Cl penetration into Al-terminated θ-CuAl₂(001), Cl areal density 1.4 nm⁻², from the energetically preferred site in the top 2.15 Å to that 2.15–5 Å below the surface by RPBE + harmonic transition-state theory on rescaled rev-vdW-DF2 geometries and vibrations (remark: not checked against measurements) -> lg(k/s⁻¹) at 200 °C 5.9, lg(k/s⁻¹) at 300 °C 7.1, lg(k/s⁻¹) at 400 °C 7.9
α-cristobalite SiO₂(101) slab bearing 4.9 single silanols (≡Si-OH) per square nanometer of surface, band of the wag of CH2 bonded to C and N (mixed with the umbrella of CH3 bonded to C; the lower in wavenumber of 2 such; one mode per cell) at the reacting site after the step O-H* + SiMe3(NEt2) → O-SiMe2(NEt2)* + CH4, lateral cell size 1.6 nm² by r2SCAN+rVV10 (remark: not checked against measurements; the product may have lower forms) -> absolute IR intensity A per cell (E-field perpendicular to the surface) 1.0 km/mol
hydroxylated wurtzite ZnO (101̄0) with terminal OH, bridging OH and H₂O densities of 3.0, 3.0 and 3.0 nm⁻² respectively, reaction O-H* + SiH(NMe2)3 → O-SiH(NMe2)2* + HNMe2 (first ligand exchange), 1.34 nm² slab cell by HSE06-D3(BJ)//r2SCAN+rVV10 (remark: r2SCAN+rVV10 missed its lab check on barriers; a higher saddle may lie on the way; a lower path may exist; the by-product is still bonded) -> reverse reaction barrier relative to the adsorbed product state 0.19 eV
gaseous TiCl4(thf)⁺, doublet, cation of: tetrachloro(tetrahydrofuran)titanium by ωB97X-D3(BJ) -> min. Ti-Cl distance (centre to ligand) 2.127 angstrom, longest center-to-ligand Ti–Cl distance 2.337 angstrom, r(Ti-O) 1.978 angstrom, minimum bond angle θ(Cl–Ti–Cl) 66 °, θ_max(Cl–Ti–Cl) 125 °, smallest ∠(Cl–Ti–O) 86 °
4H-silicon carbide, vanadium-on-Si substitution next to a C antisite on the Si site, 4H polytype, charge -1, spin 1, on the quasi-cubic site of Si and the quasi-cubic site of Si, about C1 symmetry, nucleus: V with 4 C at 2.01 to 2.05 Å, part of the defect and with the most spin by r2SCAN on HSE06 geometries (remark: transition-metal guests' couplings missed their lab check; the orbital term is left out, and may be large) -> isotropic hyperfine constant a_iso of vanadium-51 -15.3 MHz, ⁵¹V anisotropic hyperfine coupling constant b (A_∥ = A_iso + 2b) 6.55 MHz
monoclinic zirconia, Ga_Zr–F_O pair, charge 0, on the O site with 3 Zr at 2.05 to 2.16 Å, atom: Ga with 5 O at 1.91 to 2.06 Å and 1 F at 2.32 Å, part of the defect by HSE06 ΔSCF on r2SCAN geometries (remark: such values missed their lab check, which had only other elements) -> Ga 2p core-level binding energy shift relative to substitutional Ga on the Zr site in charge state -1 0.41 eV
ZB gallium arsenide, Ptᵢ, charge +1, spin 1/2, about C1 symmetry, nucleus: Ga with 4 As at 2.41 to 2.75 Å and 1 Pt at 2.49 Å, 2.75 Å from the atom with the most spin by PBEsol on HSE06 geometries (remark: the isotropic part lacks core polarization) -> gallium-69 contact hyperfine constant 0.10 MHz, axial hyperfine coupling constant b of ⁶⁹Ga (with A∥ = a + 2b) -1.59 MHz
(V_O + H) near the interface of GaN(0001) with overlying HfO₂, a-HfO₂/GaN(0001) Ga-face, interface 1, 0.8 Å into the a-HfO₂ by DFT-HSE06 (remark: one site in one model; a metastable level; includes a wider rearrangement of the stack; this method missed its lab check) -> E_t − E_v (0/-1), GaN 2.68 eV
SiO₂ on Si₀.₇₅Ge₀.₂₅(001) strained to the silicon lattice, Si dangling bond (backed by two Si and one Ge, a model of the Pb1 centre) with added O near the interface, distance from interface 1 into the Si₀.₇₅Ge₀.₂₅: 1.0 Å by DFT-r2SCAN (remark: one site in one model; the site was built around H, so may be tight; a lower structure may be missing; the passivant also bonds to other atoms; its rebonding leaves an atom further out short of a bond; its depth differs with its charge; not checked against measurements) -> oxygen binding energy (positive when bound, relative to the free atom) for a charge-conserving reaction at q = +1 7.26 eV, oxygen binding energy (positive when bound, relative to the free atom) for a charge-conserving reaction at q = 0 7.14 eV, binding energy of O in the p-type limit (E_F at the Si₀.₇₅Ge₀.₂₅ VBM, free-atom reference, positive if bound) 7.14 eV, energy cost of removing the bound O as a free atom with E_F at mid-gap of Si₀.₇₅Ge₀.₂₅ 7.14 eV
amorphous multicomponent oxide with In, Ga and Zn cations in a mole ratio of 5:1:6, Zn atom (with a share of the trapped electrons; neighbours O at 1.96, 2.07 and 2.07 Å; nearest metal Zn at 2.75 Å; 1.81 Å from the defect) at an O vacancy with one H 3.3 Å away (charge -1; as H on metal; the missing O was bonded to 2 In and 2 Zn; the metals nearest to the vacant site are In at 1.6 Å, Zn at 1.8 Å, Zn at 2.0 Å, Zn at 2.3 Å and Zn at 3.6 Å) by r2SCAN ΔSCF (remark: not checked against measurements; a learned potential made the glass; it may ionize in a larger cell; metals trap two of the electrons, and in HSE06 such forms are almost never as stable as charge +1; without the cell's charged background, about 0.2 eV higher per unit of positive charge) -> XPS chemical shift ΔE_b of the Zn 2p level relative to its mean in the defect-free film -0.15 eV
clean Rh(111) surface, band of the symmetric Hf-Cl stretch of Cl bonded to Hf and Rh (one mode per cell) at the reacting site after the step HfCl4 → HfCl3* + Cl*, lateral cell size 1.0 nm² by DFT-PBEsol (remark: the product may have lower forms) -> average interatomic distance in the bonds that stretch 2.400 angstrom
amorphous Ga-Zn oxide (Ga:Zn = 1:2), O atom (neighbours Ga at 1.85 Å (which has 4 O), Zn at 2.02 Å (4 O), Zn at 2.03 Å (4 O), Zn at 2.20 Å (4 O); 2.89 Å from the defect) at an O vacancy (charge 0; the missing O was bonded to 2 Ga and 1 Zn; nearest metals Ga at 1.5 Å, Ga at 1.6 Å, Zn at 2.0 Å, Zn at 2.7 Å and Zn at 3.6 Å), 1 eV broadening, energy scale calibrated to ZnO's measured peak by r2SCAN with half a core hole (remark: not checked against measurements; a learned potential made the glass) -> O K-edge absorption cross section at the 1st of 3 peaks 0.99 Mb, maximum cross-section σ_max of O K-edge absorption peak 2 of 3 1.09 Mb, absolute height of the 3rd of 3 oxygen K-edge absorption peaks 0.64 Mb